{"formula": "Ti3Pd2PtIn3", "sg": "P-62m", "xc": "HISS", "density of states within about 0.2 eV of the Fermi level [states/eV per atom]": 0.238, "spin polarisation near the Fermi level [%]": -54.86, "largest spin moment on one atom [μB]": 1.041}
{"formula": "HfZrTaTe6", "sg": "Cm", "xc": "HISS", "density of states within about 0.2 eV of the Fermi level [states/eV per atom]": 0.317}
{"formula": "rock-salt ZnS", "sg": "Fm-3m", "case": "started as rocksalt", "xc": "LDA", "density of states within about 0.2 eV of the Fermi level [states/eV per atom]": 0.255, "mean Fermi velocity [10⁵ m/s]": 3.924, "energy relative to the wurtzite structure [meV/atom]": 276.8}
{"formula": "Zr3Co2Ga3", "sg": "P-62m", "xc": "r2SCAN", "density of states within about 0.2 eV of the Fermi level [states/eV per atom]": 0.521}
{"formula": "PuGe2", "sg": "P6/mmm", "xc": "rMS-RPBEl", "remark": "not the ground state", "density of states within about 0.2 eV of the Fermi level [states/eV per atom]": 2.394, "mean Fermi velocity [10⁵ m/s]": 1.166, "spin polarisation near the Fermi level [%]": 79.53, "largest spin moment on one atom [μB]": 5.260}
{"formula": "CeFeSi2", "sg": "Cmcm", "xc": "HSE06", "remark": "doubtful: the k-mesh, or the interpolation on it, may be too coarse", "density of states within about 0.2 eV of the Fermi level [states/eV per atom]": 0.654}
{"formula": "Hf4N3", "sg": "C2/m", "case": "-1% biaxial strain in the (001) plane", "xc": "PBEsol", "density of states within about 0.2 eV of the Fermi level [states/eV per atom]": 0.331, "energy relative to the unstrained cell [meV/atom]": 3.515, "mean in-plane stress, positive in tension [GPa]": -4.400}
{"formula": "CsHg", "sg": "P-1", "xc": "optB88-vdW", "density of states within about 0.2 eV of the Fermi level [states/eV per atom]": 0.745}